Ag$_3$Cu$_4$ (Cm), (010) surface, 4.1 Å film / PET-OMAD-S (machine-learned potential) / surface energy γ: 1.54 J/m^2
BaInP (Pnma), (100) surface, 15.2 Å film / optB88-vdW (remark: doubtful: it includes the strain energy of another functional's geometry) / surface energy γ: 0.88 J/m^2
HfTi$_3$Pd$_2$ (P4mm), (110) surface, 8.8 Å film / TM (remark: doubtful: it includes the strain energy of another functional's geometry) / surface energy γ: 2.32 J/m^2
Co$_4$AgAl$_5$ (P4/mmm), (110) surface, 4.0 Å film / r2SCAN+rVV10 / surface energy γ: 2.40 J/m^2
vacancy-ordered double perovskite Cs$_2$TeCl$_6$ (Fm$\bar{3}$m), (111) surface, 12.0 Å film / PET-OMat-S (machine-learned potential) / surface energy γ: 0.04 J/m^2
Ba$_3$Sr$_3$Mg$_2$ (Immm), (010) surface, 8.9 Å film / GGA-PBEsol / surface energy γ: 0.42 J/m^2
PdPt$_2$NiGe$_2$ (P3m1), (11$\bar{2}$0) surface, 6.0 Å film / MACE-MPA-0 (machine-learned potential) / surface energy γ: 1.26 J/m^2
Na2CdTiO4 (I-4), (100) surface, 12.7 Å film / MACE-MPA-0 (machine-learned potential) / surface energy γ: 0.86 J/m^2